Ag2Ga2SeS3 (C2) by PBEsol, with HSE06's band energies -> hole transport lifetime τtr 25 fs, mobility of holes along the most favourable axis, computed using full matrix elements 90 cm2/V·s, abs(S) at nh = 10¹⁸ cm⁻³ (same model) 450 uV/K, hole DOS effective mass from the HSE06 band structure 0.95 m₀, weighted electron mobility μ(m*_DOS/me)^(3/2) 44 cm2/V·s, hole mobility weighted by the density-of-states effective mass to the power 3/2 51 cm2/V·s